{"compound": "monoclinic Al5P3As2", "space_group": "#5", "method": "PET-MAD-S 1.6 (machine-learned potential)", "Debye temperature (elastic) [K]": 463.4}
{"compound": "trigonal SiSn", "space_group": "#156", "system": "neutral missing silicon atom (site 1 of 4), periodic cell with 32 atoms", "method": "N12", "calculated occupied-unoccupied gap [eV]": 0.000}
{"compound": "monoclinic TiPt2CuAl2", "space_group": "#10", "system": "(110)-oriented surface, 3.8 Å thick film", "method": "HSEsol", "calculated band-gap energy [eV]": 0.00}
{"compound": "monoclinic CaFeSbO5", "space_group": "#15", "system": "neutral interstitial xenon atom, periodic cell with 32 atoms", "method": "PBEsol+DMFT", "largest long-lived d-shell local moment in the paramagnetic state [μ_B]": 4.706, "largest unscreened (instantaneous) d-shell local moment [μ_B]": 4.734}
{"compound": "orthorhombic ZrNbO4F", "space_group": "#17", "method": "HSE", "calculated widest gap in the density of states around EF [eV]": 4.704, "calculated occupied-unoccupied gap [eV]": 4.704}
{"compound": "rhombohedral BaRh2Sb", "space_group": "#166", "system": "(10-10)-oriented surface, 6.5 Å thick film", "method": "r2SCAN+rVV10", "surface energy per unit area [J/m2]": 1.43}
{"compound": "monoclinic Ta2VO6", "space_group": "#12", "system": "(010)-oriented surface, 7.4 Å thick film", "method": "TM", "valence band maximum below the vacuum level [eV]": 3.19}
{"compound": "tetragonal TiMoAl6", "space_group": "#123", "system": "neutral missing titanium atom, 32-atom supercell, referenced to the pure elements", "method": "r2SCAN-L", "remark": "doubtful: it includes the strain energy of another functional's geometry", "defect formation enthalpy ΔHf [eV]": 2.85}
{"compound": "monoclinic Ge4SeTe3", "space_group": "#6", "method": "HLE16", "remark": "doubtful", "onset of the high-absorption region (α ≥ 10/μm) [eV]": 0.852}
{"compound": "orthorhombic SnTeS4", "space_group": "#31", "system": "two-dimensional crystal, layer number N = 1", "method": "r2SCAN+D3(BJ)", "remark": "doubtful", "electron effective mass [m₀]": 0.44}
{"compound": "tetragonal Ca2YZn3", "space_group": "#123", "system": "(110)-oriented surface, 10.1 Å thick film", "method": "SCAN+rVV10", "electron work function [eV]": 3.39}
{"compound": "monoclinic W2Mo", "space_group": "#12", "system": "manganese substituting for tungsten (next to 6 Mo and 2 W), substitution level 1/16", "method": "GGA-PBEsol", "substitutional energy [eV]": 0.60}
{"compound": "orthorhombic Ca2Al2O5", "space_group": "#46", "method": "HSE", "calculated widest gap in the density of states around EF [eV]": 5.339, "calculated occupied-unoccupied gap [eV]": 5.339}
{"compound": "orthorhombic Ca2SnO4", "space_group": "#55", "method": "DFT-LDA", "calculated widest gap in the density of states around EF [eV]": 2.819, "calculated occupied-unoccupied gap [eV]": 2.819, "lab value": "band gap 5.05 eV"}
{"compound": "tetragonal Mg5ZnO6", "space_group": "#115", "method": "HSE", "calculated widest gap in the density of states around EF [eV]": 4.019, "calculated occupied-unoccupied gap [eV]": 4.019}
{"compound": "CsScS2", "space_group": "P63/mmc", "system": "(11-20) surface, 7.7 Å film", "method": "r²SCAN", "E_vac − E_CBM [eV]": 1.86}